PdAu₁₇In₉ in I4mm by optB88-vdW -> density of states within about 0.4 eV of the Fermi level 0.326 states/eV per atom
TaV₂Ga in P4/mmm, lead substituting for gallium, substitution level 1/8 by optPBE-vdW -> density of states within about 0.4 eV of the Fermi level 0.902 states/eV per atom
manganese monoselenide in R3̄m by DFT (LDA) (remark: not the ground state) -> density of states within about 0.4 eV of the Fermi level 0.672 states/eV per atom, spin polarisation near the Fermi level -4.84 %, largest spin moment on one atom 4.236 μB
AgCu₃Zn₄ in P4/mmm, neutral zinc vacancy, 32-atom supercell by DFT-HSE06 -> density of states within about 0.4 eV of the Fermi level 0.217 states/eV per atom